When the (0 1 0) facet of Ca5Se6Sr in C2/m (thickness t = 12.6 Å) is calculated with hybrid DFT (HSE06), the calculated band gap is 2.73 eV.

When the (0 0 1) facet of Mo5Ta6W in Immm (thickness t = 20.3 Å) is calculated with hybrid DFT (HSE06), the calculated band gap is 0.00 eV.

When the (11-20) facet of SnZr2 in P63/mmc (thickness t = 10.0 Å) is calculated with r²SCAN+D3(BJ)-ATM, the calculated band gap is 0.00 eV.

We ran DFT (PBEsol) on a (100) film of BaZnAl3 (about 13 Å thick, with Ga for the outermost Zn) and found that its calculated band gap is 0.00 eV.

We ran TASK on CdSb2Sr2 in Cmc21 and found that its calculated band gap is 1.61 eV.

When the (010) surface of Cs2PdTe2 in Immm (16.4 Å film) is calculated with hybrid DFT (HSE06), the calculated band gap is 1.07 eV.

We ran DFT (r2SCAN) on SrPtIn in Pnma and found that its calculated band gap is 0.00 eV.

We ran hybrid DFT (HSE06) on Sc4SnS3 in Cmmm and found that its calculated band gap is 0.00 eV.

When the (110) surface of BaZn in Pm-3m (22.6 Å film) is calculated with vdW-DF3-opt1, the calculated band gap is 0.00 eV.

As measured, bulk TiGe2 (Fddd) has a band gap of 0 eV (metallic, no gap). When the (0 0 1) facet of TiSi2-type titanium digermanide (thickness t = 8.7 Å) is calculated with DFT (PBEsol), the calculated band gap is 0.00 eV.

When the (1 0 0) facet of InRh4Sn6 in I-42m (thickness t = 10.3 Å) is calculated with WC, the calculated band gap is 0.00 eV.

When a (001) film of Ti2Co (about 10 Å thick ({100} on the underlying cubic axes)) is calculated with DFT (PBEsol), the calculated band gap is 0.00 eV.

We ran HISS on the (1 1 1) facet of In2Rh in Fm-3m (thickness t = 7.2 Å) and found that its calculated band gap is 0.00 eV.

When hexagonal-diamond Ge in P63/mmc is calculated with hybrid DFT (HSE06), the calculated band gap is 0.41 eV.

When the (0 1 0) facet of IrTe6V2 in C2/m (thickness t = 4.0 Å) is calculated with hybrid DFT (HSE06), the calculated band gap is 0.00 eV.

As measured, bulk UAs (Fm-3m) has a band gap of 0 eV (a metal, no gap). When the (0 0 1) facet of uranium monoarsenide in Fm-3m (thickness t = 17.1 Å) is calculated with rVV10, the calculated band gap is 0.00 eV.

When the (001) surface of HfIn2 in I41/amd (13.4 Å film) is calculated with WC, the calculated band gap is 0.00 eV.

We ran DFT (LDA) on the (1 0 0) facet of GePdPt in I-4m2 (thickness t = 6.0 Å) and found that its calculated band gap is 0.00 eV.

When Mn8Nb2TiZr in P3m1 is calculated with AM05, the calculated band gap is 0.00 eV.

When the (010) surface of In2Ga3As3Sb2 in Cm (6.4 Å film) is calculated with hybrid DFT (HSE06), the calculated band gap is 0.80 eV.

When a sheet of PbBi2Po4 in R-3m (2 layers) is calculated with HISS, the calculated band gap is 0.62 eV.

In the lab, ZrTe3 (P21/m) shows a band gap of 0 eV (monoclinic, a metal, no gap). We ran DFT (LDA) on zirconium tritelluride in P21/m and found that its calculated band gap is 0.00 eV.

We ran DFT (PBEsol) on the (1 0 1) facet of La4Sn3Y in I4/mcm (thickness t = 13.9 Å) and found that its calculated band gap is 0.00 eV.

We ran hybrid DFT (HSE06) on the (1 1 0) facet of CaPt2Y in P4/mmm (thickness t = 7.3 Å) and found that its calculated band gap is 0.00 eV.

When a freestanding sheet of GeSSnTe in Pm (1-layer slab) is calculated with DFT (LDA), the calculated band gap is 0.19 eV.

When AlAs4GaIn2 in Amm2 is calculated with hybrid DFT (HSE06), the calculated band gap is 0.97 eV.

In experiments on bulk GaTe (layered, C2/m), the band gap is 1.8 eV (0 K). When the (110) surface of rock-salt GaTe in Fm-3m (4.1 Å film) is calculated with hybrid DFT (HSE06), the calculated band gap is 0.00 eV.

When the (1 0 0) facet of AuBr6Cs2Mn in I4/mmm (thickness t = 3.9 Å) is calculated with HISS, the calculated band gap is 1.86 eV.

We ran DFT (PBEsol) on FeHf3 in Cmcm and found that its calculated band gap is 0.00 eV.

Experimentally, bulk Ni3Sn4 (C2/m) has a band gap of 0 eV (metallic, no gap). We ran BEEF-vdW on the (10-11) facet of Ni3Sn4 in R-3m (thickness t = 10.5 Å) and found that its calculated band gap is 0.00 eV.

Experiment gives PbSe (Fm-3m) a band gap of 0.27 eV (approximate). We ran HISS on rocksalt lead monoselenide in Fm-3m and found that its calculated band gap is 0.88 eV.

We ran HSE12 on a (110) film of Sc2PdCu2 (about 12 Å thick (on the ordered crystal's own axes)) and found that its calculated band gap is 0.00 eV.